Au4Cd3Zn [Im-3m] was studied in DFT (r2SCAN), where its magnetic moment equals 0.0 Bohr magnetons per atom.
Within r2SCAN, quasi-harmonic to first order, ZrSiO4 [I41/amd, no. 141] is found to have a direction-averaged linear expansion coefficient α_L(300 K) computed with the r2SCAN functional of 2.9 ×10⁻⁶ K⁻¹, an average linear thermal expansion coefficient from 300 to 1000 K calculated with r2SCAN of 4.0 ×10⁻⁶ K⁻¹, a r2SCAN Grüneisen parameter γ at room temperature of 0.74 and a thermal pressure coefficient αK_T at room temperature calculated with r²SCAN of 1.86 MPa/K. In the lab, it shows a linear thermal expansion coefficient of 4.6 10⁻⁶/K (zircon, ceramic, mean up to 1000 C) and a Grüneisen parameter of 0.99 (zircon, from thermal expansion, bulk modulus and specific heat, from elastic constants).
Within r2SCAN+rVV10, ordered In0.5Ga0.5S [P63mc, no. 186] is found to have a ΔH_f of -0.7 eV atom⁻¹.
Within r2SCAN+U, Ni5GeO10B2 [Pnma, no. 62] is found to have an incompressibility of 190 GPa.
Within r2SCAN+U, a (11-1)-oriented wolframite-type VFeO4 surface [P2/c, no. 13] is found to have a surface energy σ of 0.8 J/m^2.
La2LiO3 [Immm, no. 71] was studied in PBEsol with the coupling to phonons, where its Sommerfeld coefficient equals 4.60 mJ/(mol K²).
RhAc2PrO7 [Cmcm, no. 63] was studied in DFT (r2SCAN), where its V/N equals 15 Å³/atom.
Sc4As2Se3 [Immm, no. 71] was studied in hybrid DFT (HSE06), where its theoretical smallest direct band-gap energy E_g,dir equals 0.82 eV.